Computed values

Compound & Space group & Method & Result \\
\hline
anosovite-type Ta3N5 & - & DFT (r2SCAN) & elastic constant (C11) 420 GPa; elastic constant (C12) 219 GPa; elastic constant (C13) 178 GPa; elastic constant (C22) 430 GPa; elastic constant (C23) 137 GPa; elastic constant (C33) 423 GPa \\
Zn3MnF8 & Cm & r2SCAN+U & mean Bader charge (Zn) 1.53 e; mean Bader charge (Mn) 1.66 e; mean Bader charge (F) -0.78 e \\
fergusonite-type TaEuO4 & - & r2SCAN shifted to the HSE06 gap & refractive index at long wavelengths 2.02; electronic permittivity 4.08; refractive index at 589 nm 2.06; birefringence at long wavelengths 0.064; birefringence at 589 nm 0.065; Abbe number 27 \\
Zr4N3 & C2/m & DFT (r2SCAN) & energy of formation -1.66 eV/atom \\
Na4Pu3AsS8 & R-3m & DFT (r2SCAN) & magnetisation 0.48 T \\
Hf3TiRu4 & Pmmm & DFT (r2SCAN) & resistivity times mean free path along worst axis 21.2 ×10⁻¹⁶ Ω m² \\
tetragonal Sn4CuNi3La2 & No. 115 & DFT (r2SCAN) & mean Bader charge (La) 1.53 e; mean Bader charge (Ni) -0.62 e; mean Bader charge (Cu) -0.37 e; mean Bader charge (Sn) -0.20 e \\
monoclinic Co2Ag2GeO6 & No. 12 & r2SCAN+U & nearest neighbours (Co–O) 1.90 Å; nearest neighbours (Ge–O) 1.90 Å; nearest neighbours (Ag–O) 2.41 Å \\
trigonal Y2Ca & No. 164 & DFT (r2SCAN) & volume 36.2 Å³/atom \\
orthorhombic InZrNi2 & No. 51 & DFT (r2SCAN) & resistivity times mean free path along worst axis 36.7 ×10⁻¹⁶ Ω m² \\
monoclinic AuCa2P2 & No. 12 & DFT (r2SCAN) & shear modulus 29.1 GPa; Young's modulus 76.2 GPa; Poisson ratio 0.31; density 5.16 g/cm³; hydrostatic bulk modulus 64.2 GPa; universal anisotropy index 3.1 \\
tetragonal AlGaMgO4 & No. 91 & DFT (r2SCAN) & mean Bader basin volume (Mg) 4.3 Å³; mean Bader basin volume (Ga) 8.6 Å³; mean Bader basin volume (Al) 3.2 Å³; mean Bader basin volume (O) 12.8 Å³ \\
hexagonal MnVSi & No. 189 & DFT (r2SCAN) & states at the Fermi level per eV per atom of its element (V 3d) 1.06; states at the Fermi level per eV per atom of its element (Mn 3d) 0.68; states at the Fermi level per eV per atom of its element (Si 3p) 0.11 \\
monoclinic CuAgF3 & No. 14 & hybrid DFT (HSE06) & calculated band gap 3.31 eV \\
monoclinic C6H12Br2N4NiO2 & No. 14 & r2SCAN+rVV10 & nearest neighbours (O–H) 0.98 Å; nearest neighbours (N–H) 1.02 Å; nearest neighbours (C–H) 1.08 Å; nearest neighbours (C–N) 1.32 Å; nearest neighbours (Ni–N) 2.03 Å; nearest neighbours (H–Br) 2.31 Å \\
hexagonal IrHfGe & No. 189 & DFT (r2SCAN) & colour CIELAB (L*) 73; colour CIELAB (a*) 2; colour CIELAB (b*) -2; colour CIELAB (C*) 3 \\